Relaxed structures from a DFT study of B at the Σ11 (113)[1-10] symmetric tilt grain boundary in fcc Au

They can include metastable forms and reference structures, such as a clean host or a free molecule. Learned potentials proposed many of the starting structures, and made any amorphous part.

A periodic cell (Au108B), relaxed in r2SCAN:
109
Lattice="12.3734 0 0 0 12.3734 0 0 0 12.3734" pbc="T T T"
B 2.06 2.063 2.061
Au 4.228 2.062 2.061
Au 8.247 2.063 2.062
Au 12.266 2.064 2.063
Au 6.211 4.139 2.06
Au 10.284 4.141 2.062
Au 2.052 4.235 2.057
Au 4.14 6.209 2.062
Au 8.247 6.197 2.061
Au 12.351 6.219 2.062
Au 2.06 8.25 2.062
Au 6.197 8.248 2.061
Au 10.298 8.252 2.062
Au 4.143 10.281 2.062
Au 8.247 10.304 2.063
Au 12.355 10.291 2.062
Au 2.069 12.265 2.068
Au 6.21 12.36 2.062
Au 10.283 12.361 2.063
Au 6.214 2.062 4.142
Au 10.285 2.065 4.144
Au 4.142 4.139 4.138
Au 8.248 4.133 4.133
Au 12.352 4.146 4.143
Au 2.059 6.211 4.143
Au 6.193 6.189 4.129
Au 10.303 6.193 4.131
Au 4.134 8.245 4.134
Au 8.248 8.249 4.131
Au 12.361 8.253 4.135
Au 2.063 10.284 4.145
Au 6.192 10.306 4.13
Au 10.303 10.309 4.131
Au 4.144 12.355 4.14
Au 8.249 12.367 4.133
Au 12.354 12.357 4.143
Au 2.056 2.065 4.232
Au 10.305 0 6.193
Au 4.139 2.064 6.209
Au 8.248 2.063 6.198
Au 12.355 2.064 6.216
Au 2.06 4.14 6.214
Au 6.191 4.126 6.191
Au 10.304 4.128 6.194
Au 4.128 6.188 6.192
Au 8.248 6.188 6.192
Au 12.367 6.192 6.194
Au 2.061 8.249 6.199
Au 6.19 8.248 6.189
Au 10.306 8.251 6.192
Au 4.129 10.306 6.191
Au 8.247 10.311 6.191
Au 12.368 10.309 6.194
Au 2.061 12.361 6.211
Au 6.191 12.371 6.191
Au 2.06 2.063 8.249
Au 6.197 2.062 8.247
Au 10.297 2.064 8.25
Au 4.131 4.132 8.248
Au 8.247 4.13 8.249
Au 2.06 6.195 8.249
Au 6.189 6.187 8.249
Au 10.305 6.19 8.25
Au 4.13 8.248 8.247
Au 8.247 8.25 8.249
Au 2.061 10.305 8.247
Au 6.189 10.31 8.247
Au 10.305 10.313 8.248
Au 4.133 12.367 8.244
Au 8.248 12.37 8.248
Au 12.363 12.368 8.248
Au 12.361 4.133 8.253
Au 12.365 8.252 8.251
Au 10.303 0 10.306
Au 4.14 2.062 10.281
Au 8.247 2.064 10.299
Au 12.354 2.062 10.287
Au 2.059 4.139 10.286
Au 6.19 4.127 10.304
Au 10.303 4.129 10.306
Au 4.126 6.191 10.303
Au 8.247 6.189 10.306
Au 12.366 6.194 10.305
Au 6.188 8.249 10.305
Au 2.06 8.251 10.298
Au 10.304 8.252 10.308
Au 4.127 10.308 10.303
Au 8.246 10.312 10.306
Au 12.366 10.312 10.305
Au 2.061 12.36 10.283
Au 6.19 12.372 10.303
Au 2.064 2.062 12.265
Au 6.209 2.061 12.354
Au 10.281 2.065 12.356
Au 4.139 4.142 12.354
Au 8.245 4.133 12.364
Au 12.351 4.145 12.358
Au 2.058 6.216 12.351
Au 6.19 6.191 12.366
Au 10.302 6.193 12.367
Au 4.133 8.247 12.362
Au 8.246 8.251 12.366
Au 12.36 8.255 12.363
Au 2.062 10.289 12.354
Au 6.191 10.307 12.366
Au 10.302 10.311 12.368
Au 4.142 12.355 12.354
Au 8.246 12.368 12.364
Au 12.353 12.362 12.359

A periodic cell (Au107B), relaxed in r2SCAN:
108
Lattice="12.3734 0 0 0 12.3734 0 0 0 12.3734" pbc="T T T"
Au 6.155 2.036 0.029
Au 2.079 2.057 0.019
Au 10.287 2.14 0.008
Au 4.117 4.114 0.022
Au 8.212 4.132 0.023
Au 12.37 4.132 0.019
Au 2.056 6.175 0.022
Au 6.163 6.181 0.03
Au 10.281 6.181 0.027
Au 4.115 8.228 0.032
Au 12.356 8.21 0.026
Au 2.061 10.282 0.022
Au 4.119 12.345 0.028
B 10.274 12.334 0.038
Au 0.075 12.365 0.01
Au 8.204 8.24 0.059
Au 10.248 10.178 0.074
Au 6.171 10.269 0.061
Au 8.121 12.295 0.075
Au 4.111 2.048 2.091
Au 8.211 2.038 2.096
Au 12.368 2.053 2.09
Au 2.05 4.106 2.086
Au 6.17 4.107 2.089
Au 10.285 4.122 2.096
Au 4.106 6.167 2.09
Au 8.218 6.183 2.095
Au 12.362 6.163 2.089
Au 2.043 8.234 2.087
Au 10.249 8.235 2.11
Au 6.206 8.273 2.093
Au 4.12 10.281 2.092
Au 12.349 10.278 2.093
Au 2.067 12.348 2.094
Au 6.178 12.31 2.11
Au 10.228 12.298 2.192
Au 2.047 2.038 4.142
Au 6.169 2.03 4.147
Au 4.113 4.105 4.146
Au 8.225 4.104 4.145
Au 12.353 4.104 4.142
Au 2.047 6.17 4.142
Au 6.173 6.183 4.142
Au 4.117 8.236 4.142
Au 12.345 8.23 4.143
Au 8.222 8.272 4.109
Au 2.045 10.289 4.14
Au 6.204 10.287 4.113
Au 10.251 10.271 4.139
Au 4.117 12.344 4.149
Au 8.205 12.314 4.148
Au 10.281 2.038 4.157
Au 10.281 6.178 4.15
Au 12.351 12.347 4.154
Au 4.108 2.042 6.201
Au 12.36 2.047 6.195
Au 8.221 2.05 6.211
Au 2.049 4.106 6.2
Au 6.166 4.107 6.201
Au 10.289 4.113 6.196
Au 4.11 6.172 6.199
Au 8.221 6.169 6.208
Au 12.357 6.169 6.199
Au 2.046 8.229 6.199
Au 6.169 8.238 6.195
Au 10.282 8.229 6.195
Au 4.104 10.288 6.206
Au 8.218 10.284 6.194
Au 12.363 10.283 6.2
Au 6.161 12.345 6.199
Au 10.284 12.346 6.194
Au 2.055 12.352 6.194
Au 10.292 2.058 8.237
Au 10.289 10.282 8.247
Au 12.371 12.354 8.231
Au 2.053 2.043 8.256
Au 6.167 2.042 8.264
Au 4.11 4.107 8.262
Au 8.224 4.111 8.264
Au 12.358 4.113 8.255
Au 2.047 6.17 8.26
Au 6.163 6.174 8.265
Au 10.289 6.177 8.254
Au 4.108 8.231 8.263
Au 8.224 8.238 8.267
Au 12.353 8.229 8.262
Au 2.046 10.29 8.262
Au 6.168 10.291 8.27
Au 8.218 12.349 8.252
Au 4.114 12.353 8.256
Au 10.305 12.364 10.234
Au 4.113 2.048 10.324
Au 0.007 2.071 10.305
Au 8.213 2.059 10.32
Au 2.055 4.113 10.325
Au 6.164 4.109 10.331
Au 10.29 4.141 10.31
Au 4.108 6.172 10.329
Au 8.216 6.173 10.321
Au 12.363 6.171 10.323
Au 2.048 8.228 10.329
Au 6.163 8.234 10.339
Au 10.287 8.217 10.328
Au 4.104 10.285 10.324
Au 8.216 10.28 10.341
Au 12.37 10.277 10.316
Au 6.151 12.348 10.331
Au 2.074 12.354 10.311

A periodic cell (Au110B), relaxed in r2SCAN with the first 15 atoms held:
111
Lattice="7.2911 4.8364 0 -7.2911 4.8364 0 0 0 27.6438" pbc="T T T"
Au -3.645 2.45 0
Au -0.729 2.45 0
Au 2.187 2.449 0
Au -2.187 7.286 0
Au 0.729 7.286 0
Au -6.562 5.073 1.371
Au -3.646 5.074 1.371
Au -0.729 5.074 1.371
Au 2.187 5.074 1.371
Au 5.104 5.074 1.371
Au -6.562 5.073 26.273
Au -3.646 5.074 26.273
Au -0.729 5.074 26.273
Au 2.187 5.074 26.273
Au 5.104 5.074 26.273
Au -2.187 2.862 2.509
Au 0.729 2.863 2.507
Au 3.645 2.862 2.509
Au -0.73 7.698 2.507
Au 2.188 7.698 2.506
Au -0.728 0.664 3.826
Au -5.105 5.5 3.826
Au -2.186 5.499 3.828
Au 0.729 5.5 3.828
Au 3.644 5.499 3.828
Au -3.649 3.283 5.014
Au -0.73 3.282 5.014
Au 2.188 3.282 5.014
Au -2.184 8.119 5.014
Au 0.729 8.117 5.013
Au 0.729 1.085 6.289
Au -3.643 5.921 6.286
Au -0.727 5.919 6.295
Au 2.185 5.919 6.295
Au 5.101 5.921 6.286
Au -5.105 3.71 7.499
Au -2.193 3.713 7.498
Au 0.729 3.711 7.496
Au 3.651 3.713 7.498
Au -0.728 8.547 7.499
Au -0.744 1.507 8.755
Au 2.202 1.507 8.755
Au -2.18 6.35 8.774
Au 0.729 6.349 8.784
Au 3.638 6.35 8.774
Au -3.65 4.132 9.983
Au -0.741 4.142 9.961
Au 2.199 4.142 9.961
Au 5.108 4.132 9.983
Au 0.729 8.96 9.969
Au 0.729 1.973 11.181
Au -2.209 1.936 11.275
Au -3.624 6.773 11.275
Au -0.727 6.759 11.307
Au 2.185 6.759 11.307
Au 0.729 4.533 12.435
Au -5.088 4.561 12.426
Au 6.547 4.561 12.426
Au -2.186 4.539 12.454
Au 3.644 4.539 12.454
B 0.729 0.654 13.827
Au -0.74 2.373 13.831
Au 2.198 2.373 13.831
Au 0.729 7.043 13.829
Au -2.194 7.152 13.831
Au 3.652 7.152 13.831
Au -2.188 4.54 15.201
Au 0.729 4.532 15.221
Au 3.646 4.54 15.201
Au -5.089 4.559 15.229
Au 6.547 4.559 15.229
Au -0.726 6.758 16.35
Au 2.184 6.758 16.35
Au -2.208 1.935 16.382
Au -3.626 6.772 16.382
Au 0.729 1.972 16.478
Au -3.652 4.131 17.67
Au -0.742 4.142 17.691
Au 2.2 4.142 17.691
Au 5.11 4.131 17.67
Au 0.729 8.962 17.685
Au -0.745 1.506 18.899
Au 2.203 1.506 18.899
Au -2.18 6.349 18.879
Au 0.729 6.348 18.868
Au 3.638 6.349 18.879
Au -5.106 3.709 20.153
Au -2.194 3.713 20.153
Au 0.729 3.71 20.153
Au 3.652 3.713 20.153
Au -0.728 8.545 20.153
Au 0.729 1.084 21.362
Au -3.642 5.921 21.363
Au -0.727 5.917 21.353
Au 2.185 5.917 21.353
Au 5.1 5.921 21.363
Au -3.649 3.281 22.635
Au -0.73 3.281 22.635
Au 2.188 3.281 22.635
Au -2.184 8.118 22.635
Au 0.729 8.117 22.637
Au -0.729 0.663 23.821
Au -5.105 5.499 23.821
Au -2.185 5.499 23.818
Au 0.729 5.499 23.817
Au 3.643 5.498 23.818
Au -2.188 2.861 25.137
Au 0.729 2.863 25.141
Au 3.645 2.861 25.137
Au -0.73 7.697 25.14
Au 2.188 7.697 25.14

A periodic cell (Au110B), relaxed in r2SCAN with the first 15 atoms held:
111
Lattice="7.2911 4.8364 0 -7.2911 4.8364 0 0 0 27.6438" pbc="T T T"
Au -3.645 2.45 0
Au -0.729 2.45 0
Au 2.187 2.449 0
Au -2.187 7.286 0
Au 0.729 7.286 0
Au -6.562 5.073 1.371
Au -3.646 5.074 1.371
Au -0.729 5.074 1.371
Au 2.187 5.074 1.371
Au 5.104 5.074 1.371
Au -6.562 5.073 26.273
Au -3.646 5.074 26.273
Au -0.729 5.074 26.273
Au 2.187 5.074 26.273
Au 5.104 5.074 26.273
Au -2.187 2.862 2.505
Au 0.729 2.862 2.507
Au 3.645 2.864 2.507
Au -0.729 7.7 2.507
Au 2.187 7.699 2.507
Au -0.729 0.666 3.828
Au -5.104 5.503 3.826
Au -2.188 5.503 3.825
Au 0.729 5.503 3.826
Au 3.645 5.503 3.828
Au -3.646 3.286 5.01
Au -0.729 3.287 5.01
Au 2.189 3.287 5.014
Au -2.188 8.122 5.013
Au 0.727 8.123 5.014
Au 0.73 1.089 6.288
Au -3.644 5.927 6.29
Au -0.732 5.927 6.29
Au 2.186 5.926 6.288
Au 5.103 5.924 6.292
Au -5.107 3.718 7.492
Au -2.188 3.713 7.488
Au 0.731 3.718 7.492
Au 3.649 3.719 7.503
Au -0.734 8.555 7.503
Au -0.722 1.514 8.765
Au 2.2 1.527 8.766
Au -2.188 6.349 8.778
Au 0.716 6.363 8.767
Au 3.637 6.35 8.765
Au -3.643 4.128 9.954
Au -0.732 4.128 9.954
Au 5.103 4.123 9.987
Au 2.179 4.157 9.966
Au 0.737 8.993 9.966
Au -2.188 1.894 11.245
Au 0.766 1.965 11.27
Au -3.633 6.76 11.291
Au -0.743 6.76 11.291
Au 2.149 6.802 11.27
Au -2.188 4.441 12.422
Au -5.067 4.559 12.444
Au 0.691 4.559 12.444
Au 3.544 4.596 12.425
Au 6.663 4.596 12.425
Au 2.172 2.298 13.831
Au -0.702 2.376 13.832
B 5.103 4.179 13.829
Au -2.188 6.882 13.824
Au 0.743 7.135 13.831
Au 3.617 7.212 13.832
Au -2.188 4.446 15.235
Au -5.07 4.561 15.212
Au 0.694 4.561 15.212
Au 3.546 4.602 15.232
Au 6.661 4.602 15.232
Au -2.188 1.899 16.415
Au 0.767 1.966 16.39
Au -3.631 6.761 16.361
Au -0.745 6.761 16.361
Au 2.148 6.803 16.39
Au -3.644 4.13 17.7
Au -0.732 4.13 17.7
Au 5.103 4.126 17.665
Au 2.18 4.157 17.688
Au 0.735 8.994 17.688
Au -0.721 1.515 18.89
Au 2.201 1.527 18.886
Au -2.188 6.35 18.874
Au 0.714 6.363 18.886
Au 3.636 6.351 18.89
Au 3.65 3.719 20.148
Au -0.735 8.556 20.148
Au -5.108 3.719 20.158
Au -2.188 3.713 20.163
Au 0.732 3.719 20.158
Au 0.731 1.089 21.362
Au -3.644 5.926 21.36
Au -0.732 5.926 21.36
Au 2.185 5.925 21.362
Au 5.103 5.923 21.359
Au -3.646 3.286 22.638
Au -0.729 3.286 22.638
Au 2.189 3.286 22.634
Au -2.188 8.121 22.638
Au 0.726 8.123 22.634
Au -0.73 0.665 23.819
Au -5.103 5.502 23.82
Au -2.188 5.501 23.821
Au 0.728 5.502 23.82
Au 3.646 5.501 23.819
Au -2.188 2.861 25.142
Au 0.729 2.862 25.138
Au 3.645 2.864 25.14
Au -0.729 7.7 25.14
Au 2.187 7.698 25.138

A periodic cell (Au110B), relaxed in r2SCAN with the first 15 atoms held:
111
Lattice="7.2911 4.8364 0 -7.2911 4.8364 0 0 0 27.6438" pbc="T T T"
Au -3.645 2.45 0
Au -0.729 2.45 0
Au 2.187 2.449 0
Au -2.187 7.286 0
Au 0.729 7.286 0
Au -6.562 5.073 1.371
Au -3.646 5.074 1.371
Au -0.729 5.074 1.371
Au 2.187 5.074 1.371
Au 5.104 5.074 1.371
Au -6.562 5.073 26.273
Au -3.646 5.074 26.273
Au -0.729 5.074 26.273
Au 2.187 5.074 26.273
Au 5.104 5.074 26.273
Au -2.188 2.866 2.506
Au 0.73 2.867 2.505
Au 3.644 2.867 2.505
Au -0.729 7.702 2.506
Au 2.187 7.704 2.506
Au -0.728 0.679 3.823
Au -5.104 5.516 3.825
Au -2.189 5.516 3.822
Au 0.73 5.514 3.824
Au 3.645 5.514 3.824
Au -3.647 3.305 5.008
Au -0.728 3.308 5.005
Au 2.187 3.307 5.009
Au -2.189 8.145 5.005
Au 0.73 8.142 5.008
Au 0.726 1.121 6.282
Au -3.643 5.958 6.282
Au -0.726 5.953 6.28
Au 2.187 5.954 6.286
Au 5.101 5.953 6.28
Au -2.188 3.749 7.483
Au -5.104 3.753 7.487
Au 0.733 3.753 7.498
Au 3.642 3.754 7.498
Au -0.729 8.586 7.483
Au 2.187 1.547 8.755
Au -0.736 1.557 8.755
Au -2.181 6.394 8.755
Au 0.735 6.391 8.767
Au 3.64 6.391 8.767
Au -3.655 4.163 9.965
Au -0.759 4.196 9.958
Au 2.187 4.199 9.987
Au 5.133 4.196 9.958
Au 0.739 8.999 9.965
Au 0.674 1.94 11.276
Au -2.178 2.008 11.28
Au -3.591 6.776 11.276
Au -0.738 6.844 11.28
Au 2.187 6.811 11.319
B 2.187 3.32 12.065
Au -5.104 4.561 12.474
Au -2.248 4.586 12.48
Au 6.623 4.586 12.48
Au 0.572 4.669 12.498
Au 3.803 4.669 12.498
Au -0.767 2.324 13.872
Au -2.15 7.16 13.872
Au 0.735 7.204 13.868
Au 3.639 7.204 13.869
Au 2.187 2.263 13.953
Au -5.104 4.518 15.248
Au -2.17 4.54 15.232
Au 0.736 4.521 15.238
Au 3.638 4.521 15.238
Au 6.544 4.54 15.232
Au -2.197 1.906 16.384
Au 0.717 1.883 16.407
Au -3.635 6.72 16.407
Au -0.72 6.742 16.384
Au 2.187 6.728 16.378
Au -3.644 4.094 17.7
Au -0.731 4.096 17.695
Au 2.187 4.086 17.69
Au 5.105 4.096 17.695
Au 0.726 8.931 17.7
Au -0.736 1.478 18.89
Au 2.187 1.476 18.9
Au -2.181 6.314 18.89
Au 0.731 6.311 18.879
Au 3.643 6.311 18.879
Au -5.104 3.678 20.159
Au -2.188 3.682 20.163
Au 0.728 3.683 20.159
Au 3.646 3.683 20.159
Au -0.729 8.519 20.163
Au 0.728 1.061 21.363
Au -3.645 5.898 21.363
Au -0.728 5.897 21.362
Au 2.187 5.896 21.355
Au 5.102 5.897 21.362
Au -3.646 3.267 22.64
Au -0.728 3.266 22.641
Au 2.187 3.267 22.64
Au -2.19 8.103 22.641
Au 0.729 8.103 22.64
Au -0.73 0.651 23.821
Au -5.104 5.489 23.822
Au -2.187 5.488 23.821
Au 0.731 5.489 23.82
Au 3.644 5.489 23.82
Au -2.188 2.858 25.14
Au 0.73 2.858 25.14
Au 3.644 2.858 25.141
Au -0.729 7.695 25.14
Au 2.187 7.695 25.139

A periodic cell (Au110B), relaxed in r2SCAN with the first 15 atoms held:
111
Lattice="7.2911 4.8364 0 -7.2911 4.8364 0 0 0 27.6438" pbc="T T T"
Au -3.645 2.45 0
Au -0.729 2.45 0
Au 2.187 2.449 0
Au -2.187 7.286 0
Au 0.729 7.286 0
Au -6.562 5.073 1.371
Au -3.646 5.074 1.371
Au -0.729 5.074 1.371
Au 2.187 5.074 1.371
Au 5.104 5.074 1.371
Au -6.562 5.073 26.273
Au -3.646 5.074 26.273
Au -0.729 5.074 26.273
Au 2.187 5.074 26.273
Au 5.104 5.074 26.273
Au -2.19 2.864 2.502
Au 0.729 2.863 2.503
Au 3.645 2.863 2.503
Au -0.726 7.7 2.503
Au 2.187 7.7 2.506
Au -0.732 0.668 3.817
Au -5.104 5.503 3.821
Au -2.184 5.505 3.816
Au 0.731 5.505 3.824
Au 3.643 5.505 3.824
Au -3.644 3.29 5.008
Au -0.729 3.292 4.996
Au 2.187 3.288 5.004
Au -2.187 8.128 4.996
Au 0.728 8.126 5.008
Au 0.719 1.087 6.272
Au -3.635 5.924 6.272
Au -0.732 5.93 6.281
Au 2.188 5.931 6.285
Au 5.107 5.931 6.281
Au -5.104 3.705 7.489
Au -2.169 3.713 7.486
Au 0.727 3.722 7.48
Au 3.648 3.723 7.48
Au -0.747 8.549 7.485
Au 2.188 1.562 8.709
Au -0.748 1.519 8.784
Au 0.729 6.324 8.77
Au 3.646 6.324 8.77
Au -2.168 6.355 8.784
Au -3.568 4.075 9.962
Au -0.702 4.125 9.994
Au 2.187 4.131 10.004
Au 5.076 4.125 9.994
Au 0.651 8.911 9.962
B -5.104 5.461 10.652
Au -2.205 1.904 11.332
Au -0.713 6.741 11.332
Au 2.187 6.735 11.308
Au 0.654 1.962 11.418
Au -3.572 6.799 11.418
Au -2.15 4.517 12.498
Au 6.524 4.517 12.498
Au 0.739 4.567 12.509
Au 3.635 4.567 12.509
Au -5.104 4.466 12.572
Au -0.761 2.319 13.9
Au 2.186 2.341 13.916
Au 0.735 7.142 13.89
Au 3.637 7.142 13.89
Au -2.158 7.155 13.9
Au -2.205 4.536 15.245
Au 0.714 4.521 15.25
Au 3.656 4.521 15.25
Au 6.575 4.536 15.245
Au -5.106 4.515 15.286
Au -2.192 1.901 16.397
Au 0.724 1.9 16.398
Au -3.644 6.736 16.398
Au -0.728 6.737 16.397
Au 2.185 6.721 16.399
Au -3.644 4.099 17.72
Au -0.736 4.102 17.703
Au 2.185 4.099 17.701
Au 5.107 4.102 17.703
Au 0.724 8.935 17.72
Au -0.73 1.487 18.893
Au 2.186 1.485 18.891
Au -2.189 6.323 18.893
Au 0.726 6.316 18.89
Au 3.645 6.316 18.89
Au -5.105 3.685 20.172
Au -2.187 3.686 20.172
Au 0.729 3.687 20.165
Au 3.643 3.687 20.165
Au -0.733 8.523 20.172
Au 0.729 1.064 21.366
Au -3.648 5.901 21.366
Au -0.729 5.902 21.366
Au 2.186 5.902 21.364
Au 5.102 5.902 21.366
Au -3.646 3.269 22.647
Au -0.727 3.268 22.645
Au 2.186 3.27 22.644
Au -2.191 8.105 22.645
Au 0.728 8.105 22.647
Au -0.73 0.654 23.822
Au -5.105 5.491 23.824
Au -2.188 5.491 23.822
Au 0.729 5.49 23.823
Au 3.644 5.491 23.824
Au -2.187 2.859 25.142
Au 0.73 2.859 25.143
Au 3.644 2.859 25.143
Au -0.73 7.695 25.142
Au 2.187 7.697 25.144

A periodic cell (Au110B), relaxed in r2SCAN with the first 15 atoms held:
111
Lattice="7.2911 4.8364 0 -7.2911 4.8364 0 0 0 27.6438" pbc="T T T"
Au -3.645 2.45 0
Au -0.729 2.45 0
Au 2.187 2.449 0
Au -2.187 7.286 0
Au 0.729 7.286 0
Au -6.562 5.073 1.371
Au -3.646 5.074 1.371
Au -0.729 5.074 1.371
Au 2.187 5.074 1.371
Au 5.104 5.074 1.371
Au -6.562 5.073 26.273
Au -3.646 5.074 26.273
Au -0.729 5.074 26.273
Au 2.187 5.074 26.273
Au 5.104 5.074 26.273
Au -2.188 2.866 2.506
Au 0.73 2.866 2.5
Au 3.646 2.866 2.503
Au -0.728 7.703 2.501
Au 2.19 7.702 2.506
Au -0.731 0.677 3.816
Au -5.104 5.512 3.822
Au -2.184 5.512 3.822
Au 0.734 5.513 3.816
Au 3.647 5.51 3.824
Au -3.643 3.3 5.008
Au -0.726 3.299 5.003
Au 2.184 3.296 5.002
Au -2.179 8.132 5.002
Au 0.731 8.136 5.003
Au 0.715 1.098 6.275
Au -3.642 5.926 6.281
Au -0.708 5.935 6.274
Au 2.191 5.942 6.283
Au 5.106 5.941 6.283
Au -5.095 3.708 7.502
Au -2.188 3.708 7.502
Au 0.708 3.736 7.502
Au 3.649 3.758 7.463
Au -0.7 8.572 7.503
Au -0.743 1.534 8.798
Au 2.103 1.46 8.769
Au -2.092 6.296 8.769
Au 0.754 6.371 8.799
Au 3.651 6.373 8.814
B 3.652 2.803 9.452
Au -3.639 4.122 10.024
Au -0.744 4.117 10.034
Au 0.757 8.954 10.034
Au 2.106 4.193 10.051
Au 5.198 4.192 10.051
Au -2.181 1.939 11.368
Au 0.715 1.914 11.373
Au -3.638 6.737 11.442
Au -0.699 6.75 11.373
Au 2.196 6.775 11.368
Au -5.098 4.536 12.525
Au -2.175 4.536 12.525
Au 0.722 4.543 12.53
Au 6.587 4.543 12.53
Au 3.654 4.564 12.521
Au -0.725 2.319 13.895
Au 2.183 2.325 13.905
Au -2.172 7.162 13.905
Au 0.736 7.155 13.895
Au 3.652 7.159 13.886
Au -5.102 4.536 15.259
Au -2.184 4.536 15.259
Au 0.733 4.535 15.262
Au 3.648 4.532 15.255
Au 6.564 4.535 15.262
Au -2.186 1.913 16.39
Au 0.729 1.909 16.401
Au -3.642 6.746 16.4
Au -0.722 6.746 16.402
Au 2.193 6.749 16.39
Au -3.642 4.113 17.709
Au -0.726 4.111 17.712
Au 2.192 4.113 17.71
Au 5.106 4.113 17.71
Au 0.732 8.948 17.712
Au -0.729 1.493 18.892
Au 2.189 1.494 18.892
Au -2.184 6.331 18.892
Au 0.735 6.33 18.892
Au 3.648 6.33 18.886
Au -5.1 3.696 20.169
Au -2.186 3.696 20.169
Au 0.732 3.695 20.171
Au 3.648 3.694 20.17
Au -0.728 8.531 20.17
Au 0.731 1.072 21.366
Au -3.644 5.909 21.367
Au -0.727 5.909 21.366
Au 2.191 5.909 21.365
Au 5.104 5.909 21.365
Au -3.644 3.274 22.645
Au -0.729 3.275 22.644
Au 2.189 3.274 22.646
Au -2.186 8.111 22.645
Au 0.732 8.111 22.644
Au -0.729 0.657 23.824
Au -5.103 5.495 23.824
Au -2.187 5.495 23.824
Au 0.73 5.494 23.823
Au 3.647 5.493 23.824
Au -2.187 2.86 25.141
Au 0.73 2.86 25.141
Au 3.646 2.86 25.144
Au -0.729 7.696 25.141
Au 2.188 7.696 25.141

A periodic cell (Au110B), relaxed in r2SCAN with the first 15 atoms held:
111
Lattice="7.2911 4.8364 0 -7.2911 4.8364 0 0 0 27.6438" pbc="T T T"
Au -3.645 2.45 0
Au -0.729 2.45 0
Au 2.187 2.449 0
Au -2.187 7.286 0
Au 0.729 7.286 0
Au -6.562 5.073 1.371
Au -3.646 5.074 1.371
Au -0.729 5.074 1.371
Au 2.187 5.074 1.371
Au 5.104 5.074 1.371
Au -6.562 5.073 26.273
Au -3.646 5.074 26.273
Au -0.729 5.074 26.273
Au 2.187 5.074 26.273
Au 5.104 5.074 26.273
Au -2.187 2.873 2.505
Au 0.729 2.873 2.502
Au 3.646 2.873 2.502
Au -0.73 7.709 2.503
Au 2.187 7.709 2.505
Au -0.728 0.695 3.821
Au -5.102 5.53 3.822
Au -2.189 5.53 3.821
Au 0.728 5.531 3.821
Au 3.646 5.534 3.823
Au -3.645 3.331 5.009
Au -0.729 3.329 5.005
Au 2.189 3.33 5
Au -2.189 8.167 5
Au 0.729 8.165 5.005
Au 0.737 1.148 6.276
Au -3.645 5.989 6.284
Au -0.737 5.984 6.276
Au 2.187 5.986 6.277
Au 5.105 5.986 6.277
Au -5.103 3.8 7.488
Au -2.188 3.8 7.488
Au 0.736 3.789 7.477
Au 3.646 3.788 7.485
Au -0.736 8.625 7.477
Au -0.715 1.614 8.727
Au 0.716 6.45 8.727
Au 3.646 6.446 8.738
Au 2.203 1.613 8.783
Au -2.202 6.45 8.783
Au -0.709 4.259 9.944
Au 0.709 9.095 9.943
Au 2.184 4.232 9.95
Au 5.108 4.232 9.95
Au -3.645 4.277 9.965
Au -2.148 2.102 11.175
Au 2.149 6.937 11.175
Au 0.725 2.026 11.264
Au -0.725 6.863 11.264
Au -3.645 6.882 11.401
Au 3.647 4.894 12.328
Au 0.706 4.625 12.434
Au 6.586 4.625 12.434
Au -5.115 4.601 12.464
Au -2.175 4.601 12.464
B 3.645 3.075 13.348
Au -0.887 2.293 13.825
Au -3.646 2.432 13.822
Au 0.886 7.129 13.825
Au 1.863 2.176 13.938
Au -1.864 7.013 13.938
Au 3.645 4.425 15.104
Au 0.687 4.504 15.2
Au 6.604 4.505 15.2
Au -5.106 4.471 15.271
Au -2.186 4.472 15.271
Au -2.226 1.818 16.373
Au -3.646 6.676 16.39
Au 2.225 6.654 16.373
Au 0.659 1.867 16.453
Au -0.659 6.704 16.453
Au 2.195 4.055 17.644
Au 5.096 4.055 17.644
Au -3.646 4.062 17.714
Au -0.73 4.071 17.717
Au 0.729 8.907 17.717
Au -0.754 1.45 18.908
Au 2.185 1.458 18.894
Au -2.185 6.295 18.894
Au 0.754 6.286 18.908
Au 3.645 6.278 18.879
Au 3.645 3.664 20.14
Au -5.102 3.662 20.172
Au -2.19 3.662 20.172
Au 0.739 3.663 20.156
Au -0.739 8.499 20.156
Au 0.728 1.045 21.365
Au -3.646 5.886 21.364
Au -0.729 5.881 21.365
Au 2.193 5.876 21.367
Au 5.097 5.876 21.367
Au -3.646 3.256 22.647
Au -0.727 3.253 22.639
Au 2.189 3.253 22.639
Au -2.19 8.089 22.639
Au 0.727 8.09 22.639
Au -0.73 0.643 23.822
Au -5.105 5.479 23.822
Au -2.187 5.479 23.822
Au 0.73 5.48 23.822
Au 3.645 5.479 23.825
Au -2.186 2.856 25.142
Au 0.731 2.856 25.14
Au 3.645 2.855 25.141
Au -0.731 7.692 25.14
Au 2.186 7.692 25.142
